Calculated properties

Crystal; Space group; Case; Functional; Defect formation energy of the +1 charge state for E_F at the valence band edge [eV]; Defect formation energy of the 0 charge state for E_F at the valence band edge [eV]; Defect formation energy of the -1 charge state for E_F at the valence band edge [eV]
Cu2ZnSiTe3S; Cm; Mg on Cu's site, in the growth that favours it most; r²SCAN with HSE06 band edges; 0.77; 1.85; 3.56